First-principles data

We ran r2SCAN on ZnO₂ (space group Pa3̄) (biaxial ε_∥ = +3%, (001) plane) and found that its lowest Γ-point phonon frequency excluding acoustic modes (imaginary reported as negative) is 120.6 cm⁻¹.

We ran LAK on Ag₂ZnSnS₃Se (space group Cm) and found that its cell volume per atom is 25.0 Å³ per atom.

When RuIr₃ (space group Pm3̄m) is calculated with HSE06 (remark: doubtful: it includes the strain energy of another functional's geometry), the ΔE relative to I4/mmm is -2.64 meV/atom.

We ran r2SCAN+SOC on CdSnBiSb (space group Cm) and found that its density of electronic states g(E) within roughly 0.4 eV on either side of the Fermi level is 0.257 states/eV per atom.